AMSET without the carriers' screening of phonons (r2SCAN's bands fitted to HSE06's, with spin-orbit coupling) predicts that HgTe3 (C2) (temperature: 300, bands: hse06, carriers: electrons, doping: 19) has a polar optical phonon (POP) fraction of intrinsic electron scattering at room temperature of 80 %, an intrinsic electron–polar-phonon scattering rate at room temperature of 35.1 per ps, an electrical conductivity at an electron concentration of 10¹⁹ cm⁻³ and 300 K (AMSET) of 340 S/cm and a Seebeck coefficient calculated with AMSET at room temperature and an electron concentration of 10¹⁹ cm⁻³ of -148 μV K⁻¹.
DFT-r2SCAN predicts that spinel cadmium gallate has a magnetization M of 0.00 Bohr magnetons per atom.
DFT-r2SCAN predicts that CaPt2AuO6 (Cmmm) has a compression modulus of 192 GPa.
r2SCAN+rVV10 predicts that aluminum phosphide(1 0 0) surface (P4_2/mnm) has a specific surface energy of 0.82 J m⁻².
r2SCAN+rVV10 gives ordered GaSb0.5As0.5 (Pmn2_1) an atomic volume of 25.3 Å³/atom.
DFT-r2SCAN gives the (101) surface of Lu2Sc2SiBiTe2 (C2/m) a specific surface energy of 0.57 J m⁻².
Boltzmann equation in the hybrid HSE06 gives GaCrVO4Cl (C2/m) (temperature: 300) a HSE06 average phonon linewidth-to-frequency ratio at room temperature of 0.8 % and a relative coherence contribution to the lattice thermal conductivity at room temperature (BTE, HSE06) of 1.35 %.
DFT-HSE06 predicts that chalcopyrite beryllium silicon nitride (I-42d) has an E_f of -1.31 eV per atom.